CsF6MgMnRb (Pmmm, orthorhombic) by PBEsol+U (remark: doubtful: it includes the strain energy of another functional's geometry) => mixing enthalpy with respect to P4/mmm Rb2MgMnF6 and P4/mmm Cs2MgMnF6 1.144 meV atom⁻¹